First-principles data

We ran r2SCAN ΔSCF on r2SCAN+rVV10 geometries on a surface Al atom (bonded to 3 O, and to Br of the adsorbate; 0.4 Å above the adsorbate-free surface's top heavy atom; one of 3 alike) beside intact adsorbed TiBr4 on bare α-Al2O3(0001) (coverage 0.73 per nm²) (remark: its lab check passed, but had no case like this; partly dissociated, with a bond stretched by over 18%) and found that its Al 2p3/2 core-level shift with respect to the substrate line is 0.25 eV, its initial-state contribution to the Al 2p3/2 core-level shift relative to the substrate peak is 0.19 eV and its final-state term of ΔEB(Al 2p3/2) relative to the substrate peak is 0.06 eV.
When a surface Al atom (bonded to F and 3 N; 1.7 Å below the adsorbate-free surface's top heavy atom; one of 3 alike) beside intact adsorbed aniline on (0001) surface of AlN with three fluorine atoms for every four outermost aluminum atoms (adsorbate coverage of 1.00 per nm²) is calculated with PBEsol ΔSCF on r2SCAN+rVV10 geometries (remark: its lab check passed, but had no case like this; the slab has an unscreened polarization field; the slab's own field lowers the top's lines by roughly 0.55 eV against the substrate's; a bond of the surface opens), the Al 2p3/2 core-level shift with respect to the substrate line is -0.34 eV.